First-principles data

TiAl2 (space group Cmmm), (010) surface, 18.2 Å film
functional: DFT (PBE)
average nearest-neighbor distance ⟨d_NN⟩: 2.730 Å
film thickness (nucleus to nucleus): 16.40 Å
separation of the closest pair of atoms: 2.684 Å

ZrSnSeS₃, nanosheet
functional: DFT-LDA
average nearest-neighbor distance ⟨d_NN⟩: 2.528 Å
thickness between the outermost atoms: 3.121 Å
a: 3.587 Å
b lattice parameter: 6.444 Å
average distance d_avg from Se to the 3 nearest atoms: 2.709 Å
average distance d_avg from S to the 3 nearest atoms: 2.558 Å

BiSbSeTe2 (space group R3m), sheet, 2 layers
functional: PBE+D3(BJ)
average nearest-neighbor distance ⟨d_NN⟩: 3.008 Å
thickness between the outermost atoms: 17.05 Å
average layer spacing d_avg: 9.894 Å

MnP-type nickel monosilicide(0 0 1) (space group #62), 13.8-Å-thick slab
functional: DFT (PBEsol)
average nearest-neighbor distance ⟨d_NN⟩: 2.261 Å
film thickness (nucleus to nucleus): 12.34 Å
separation of the closest pair of atoms: 2.226 Å

ordered Hf₀.₇₅Zr₀.₂₅Se₂ (space group #12), nanosheet, 2-layer-thick film
functional: r2SCAN+D3(BJ)
average nearest-neighbor distance ⟨d_NN⟩: 2.665 Å
thickness between the outermost atoms: 9.329 Å
average layer spacing d_avg: 6.212 Å

ordered Hf₀.₅Zr₀.₅O₂(1 1 0) (space group #88), 3.6-Å-thick slab
functional: r2SCAN meta-GGA
average nearest-neighbor distance ⟨d_NN⟩: 1.985 Å
film thickness (nucleus to nucleus): 1.922 Å
separation of the closest pair of atoms: 1.982 Å

K₃AuGe₄(1 0 0) (space group #59), 9.9-Å-thick slab
functional: DFT (PBEsol)
average nearest-neighbor distance ⟨d_NN⟩: 2.789 Å
film thickness (nucleus to nucleus): 9.335 Å
separation of the closest pair of atoms: 2.543 Å

Pt2Al3 (space group P-3m1), (10-10) surface, 3.6 Å film
functional: DFT (PBEsol)
average nearest-neighbor distance ⟨d_NN⟩: 2.469 Å
film thickness (nucleus to nucleus): 2.313 Å
separation of the closest pair of atoms: 2.450 Å

ScBiSb₂Te₆ (space group #8), nanosheet, 1L
functional: rVV10
average nearest-neighbor distance ⟨d_NN⟩: 2.996 Å
thickness between the outermost atoms: 7.476 Å
a: 4.317 Å
b lattice parameter: 7.545 Å

Ta₃Ge₂Si₄(0 0 1) (space group #21), 19.9-Å-thick slab
functional: DFT (PBEsol)
average nearest-neighbor distance ⟨d_NN⟩: 2.561 Å
film thickness (nucleus to nucleus): 17.94 Å
separation of the closest pair of atoms: 2.526 Å

ordered CuIn₀.₅Al₁.₅(1 1 0) (space group #42), 6.5-Å-thick slab
functional: DFT (PBE)
average nearest-neighbor distance ⟨d_NN⟩: 2.574 Å
film thickness (nucleus to nucleus): 5.251 Å
separation of the closest pair of atoms: 2.486 Å

ordered W₀.₆Mo₀.₄(1 1 0) (space group #12), 12.6-Å-thick slab
functional: DFT (PBEsol)
average nearest-neighbor distance ⟨d_NN⟩: 2.629 Å
film thickness (nucleus to nucleus): 11.44 Å
separation of the closest pair of atoms: 2.541 Å

Nb2WCrN2 (space group P4mm), (110) surface, 4.3 Å film
functional: DFT (PBE)
remark: doubtful
average nearest-neighbor distance ⟨d_NN⟩: 2.106 Å
film thickness (nucleus to nucleus): 2.401 Å
separation of the closest pair of atoms: 1.990 Å

thorium oxide sulfide (ThOS) (space group #129), (1 0 0)-oriented surface, 3.9-Å-thick slab
functional: r2SCAN meta-GGA
average nearest-neighbor distance ⟨d_NN⟩: 2.468 Å
film thickness (nucleus to nucleus): 3.012 Å
separation of the closest pair of atoms: 2.304 Å

SnGeSb₄Te₈ (space group #10), nanosheet, 1L
functional: rev-vdW-DF2
average nearest-neighbor distance ⟨d_NN⟩: 3.018 Å
thickness between the outermost atoms: 11.07 Å
a: 4.300 Å
b lattice parameter: 7.466 Å

orthorhombic InS (space group Pnnm), (010) surface, 21.4 Å film
functional: DFT (PBEsol)
average nearest-neighbor distance ⟨d_NN⟩: 2.546 Å
film thickness (nucleus to nucleus): 18.66 Å
separation of the closest pair of atoms: 2.523 Å

tantalum(V) oxide (Ta₂O₅) (space group #65), (0 1 0)-oriented surface, 19.7-Å-thick slab
functional: r2SCAN meta-GGA
average nearest-neighbor distance ⟨d_NN⟩: 1.933 Å
film thickness (nucleus to nucleus): 17.56 Å
separation of the closest pair of atoms: 1.882 Å

Ga₂AlAs₂Sb(0 1 0) (space group #8), 6.3-Å-thick slab
functional: DFT (PBE)
average nearest-neighbor distance ⟨d_NN⟩: 2.516 Å
film thickness (nucleus to nucleus): 4.858 Å
separation of the closest pair of atoms: 2.454 Å

indium(II) telluride (InTe) (space group #160), nanosheet, 2-layer-thick film
functional: PBE+D3(BJ)
average nearest-neighbor distance ⟨d_NN⟩: 2.825 Å
thickness between the outermost atoms: 14.31 Å
average layer spacing d_avg: 8.711 Å

TiAlO₃(112̄0) (space group #148), 9.9-Å-thick slab
functional: DFT (PBE)
average nearest-neighbor distance ⟨d_NN⟩: 1.872 Å
film thickness (nucleus to nucleus): 9.143 Å
separation of the closest pair of atoms: 1.791 Å

TaNb (space group Cmmm), (010) surface, 11.6 Å film
functional: DFT (PBEsol)
average nearest-neighbor distance ⟨d_NN⟩: 2.775 Å
film thickness (nucleus to nucleus): 9.121 Å
separation of the closest pair of atoms: 2.756 Å

monoclinic zinc tungsten oxide(0 0 1), 7.5-Å-thick slab
functional: DFT (PBE)
average nearest-neighbor distance ⟨d_NN⟩: 1.846 Å
film thickness (nucleus to nucleus): 7.076 Å
separation of the closest pair of atoms: 1.768 Å

MgFeB4 (space group P6/mmm), (11-20) surface, 4.5 Å film
functional: DFT (PBE)
average nearest-neighbor distance ⟨d_NN⟩: 1.909 Å
film thickness (nucleus to nucleus): 3.140 Å
separation of the closest pair of atoms: 1.704 Å

HfSSe (space group #8), nanosheet, 2-layer-thick film
functional: r2SCAN+D3(BJ)
average nearest-neighbor distance ⟨d_NN⟩: 2.573 Å
thickness between the outermost atoms: 9.330 Å
average layer spacing d_avg: 6.102 Å

CdZnTe2 (space group P3m1), (11-20) surface, 6.8 Å film
functional: DFT (PBE)
average nearest-neighbor distance ⟨d_NN⟩: 2.673 Å
film thickness (nucleus to nucleus): 5.003 Å
separation of the closest pair of atoms: 2.600 Å

Y₂Sc₂AlPN₄(0 1 0) (space group #44), 4.5-Å-thick slab
functional: DFT (PBEsol)
average nearest-neighbor distance ⟨d_NN⟩: 2.109 Å
film thickness (nucleus to nucleus): 3.169 Å
separation of the closest pair of atoms: 1.936 Å

HfZrSe₂Te₂ (space group #6), nanosheet, 2-layer-thick film
functional: PBE+D3(BJ)
average nearest-neighbor distance ⟨d_NN⟩: 2.736 Å
thickness between the outermost atoms: 9.784 Å
average layer spacing d_avg: 6.382 Å

In₂AlN₃(1 0 0) (space group #36), 5.1-Å-thick slab
functional: DFT (PBE)
average nearest-neighbor distance ⟨d_NN⟩: 1.981 Å
film thickness (nucleus to nucleus): 3.222 Å
separation of the closest pair of atoms: 1.923 Å

HfZrCN(112̄0) (space group #160), 4.9-Å-thick slab
functional: DFT (PBEsol)
average nearest-neighbor distance ⟨d_NN⟩: 2.214 Å
film thickness (nucleus to nucleus): 3.291 Å
separation of the closest pair of atoms: 2.177 Å

CaZrSb₂(112̄0) (space group #166), 4.2-Å-thick slab
functional: DFT (PBE)
average nearest-neighbor distance ⟨d_NN⟩: 2.898 Å
film thickness (nucleus to nucleus): 2.630 Å
separation of the closest pair of atoms: 2.818 Å

ZrWTe₈(1 0 0) (space group #89), 19.8-Å-thick slab
functional: DFT (PBE)
average nearest-neighbor distance ⟨d_NN⟩: 2.873 Å
film thickness (nucleus to nucleus): 17.42 Å
separation of the closest pair of atoms: 2.841 Å

Cd₃SeTe₂(1 0 0) (space group #119), 9.0-Å-thick slab
functional: DFT (PBEsol)
average nearest-neighbor distance ⟨d_NN⟩: 2.681 Å
film thickness (nucleus to nucleus): 7.291 Å
separation of the closest pair of atoms: 2.580 Å